Computed values

## trigonal TiSiC2 in P3m1, at 12 GPa
PBE results
static relative permittivity: 19.1

## trigonal YLuO3 in P3m1, (0001) plane strained biaxially by +2.4%
PBE results
static relative permittivity: 24.1